a-HfO2 (6.7 OH/nm²), band of the Hf-O stretch of O bonded to two Hf (mixed with the Hf-O stretch of OH bonded to two Hf; one mode per cell) at the reacting site before the step O-H* + O-HfCl3* → (O)2HfCl2* + HCl (earlier: HfCl4 binds at O-H and loses Cl as HCl), 1.2 nm² surface cell / r2SCAN+rVV10 (remark: one small patch, and a learned potential made the glass; less sure, as it couples to atoms that were held) / relative contribution of the named vibration to the band 33 %
bare Ru(0001), band of the rock of CH2 bonded to C and Zn (one mode per cell) at the reacting site before the step ZnEt* → Zn* + Et* (earlier: ZnEt2 dissociates at its bond to Et), 1.0 nm² cell / r2SCAN+rVV10 / relative contribution of the named vibration to the band 74 %